DFT results

Formula  Case  Theory  Remark  Mean domain-wall motion barrier (rigid planar wall, one step) [mJ/m²]
the 180° domain wall on (10-10) in wurtzite Al0.583In0.417N  the zigzag inversion boundary IDB*, one random arrangement of 216 sites  r2SCAN+rVV10  not checked against measurements; the path didn't fully converge  526
180° DW on (100) in tetragonal Pb0.667Sr0.333TiO3  one randomly disordered 180-site structure  r2SCAN on r2SCAN+rVV10 geometries  not checked against measurements; its three steps pass no Sr  27
180° DW on (100) in tetragonal PbTi0.583Zr0.417O3  one randomly disordered 180-site structure  r2SCAN+rVV10  not checked against measurements; the path didn't fully converge  43
the 180° domain wall on (10-10) in wurtzite Al0.796B0.204N  the zigzag inversion boundary IDB*, one random arrangement of 216 sites  LDA on r2SCAN+rVV10 geometries  not checked against measurements; the path didn't fully converge  447
the 180° domain wall on (10-10) in wurtzite Al0.417In0.583N  the zigzag inversion boundary IDB*, one random arrangement of 216 sites  LDA on r2SCAN+rVV10 geometries  not checked against measurements; the path didn't fully converge  502